DFT results

- bond cleavage in adsorbed HCO yielding CH* + O* on the Mo/Si termination of tetragonal MoSi2(110): optB88-vdW//rev-vdW-DF2 (remark: not checked against measurements) reaction energy with each species adsorbed separately -1.41 eV
- a-SiO2 slab with 4.1 surface OH per nm², reaction O-[C4H12NSi]* + MoF6 → O-MoF5* + [C4H12NSi]F at a full inhibitor layer of bis(dimethylamino)dimethylsilane (bound by SiMe2(NMe2)2 + H* → SiC4H12N* + C2H7N; 2.1 per nm²), less one molecule per cell,, 1.45 nm² periodic slab model: rev-vdW-DF2//r²SCAN+rVV10 (remark: not checked against measurements; one patch of a glass that a learned potential made; the reference layer relaxed to a lower form; the slab has a lower form) adsorbed-product state energy with respect to the isolated reactants 0.19 eV, overall reaction energy, separated reactants to separated products 0.05 eV
- the reaction MoO(PhMe)* → MoO* + PhMe* on Mo(110): rev-vdW-DF2 (remark: this method puts whole depositions too far uphill) reaction energy with each species adsorbed separately 0.31 eV
- bare Cu(111), reaction Ru(tmm)(CO)3 → Ru(tmm)(CO)2* + CO* (Ru(tmm)(CO)3 = tricarbonyl(trimethylenemethane)ruthenium) at a full inhibitor layer of pyridine (bound by pyridine → C5H4N* + ½ H2; 4.7 per nm²), less one molecule per cell,, 1.48 nm² cell: r²SCAN+rVV10 (remark: not checked against measurements; the inhibitors move aside, over an unknown barrier) adsorbed-product state energy with respect to the isolated reactants 0.71 eV
- CCHCO(a) → CHC(a) + CO(a) on the ruthenium (10-15) surface: RPBE//rev-vdW-DF2 (remark: not checked against measurements) reaction energy with each species adsorbed separately -1.03 eV
- the reaction CH3C(O)2CHC(CH3)O* + O* → CH3C(O)2CHC(CH2)O* + OH* on Rh(211): RPBE//rev-vdW-DF2 (remark: not checked against measurements) reaction energy with each species adsorbed separately -0.43 eV
- the reaction SiHCH3* → SiCH3* + H* on Si-terminated PtSi(011) (axes b < a < c): RPBE//rev-vdW-DF2 (remark: not checked against measurements) reaction energy with each species adsorbed separately -0.47 eV
- the reaction CHCO* → CH* + CO* on Ir(211): rev-vdW-DF2 (remark: not checked against measurements) reaction energy with each species adsorbed separately -1.12 eV
- *SiH2N(C(CH3)(NCH3))(CH3) → *Me-amd + *SiH2 on CoSi(100) (Co/Si-term.), Me-amd: N,N'-dimethylacetamidinate: optB88-vdW//rev-vdW-DF2 (remark: not checked against measurements) reaction energy with each species adsorbed separately 0.01 eV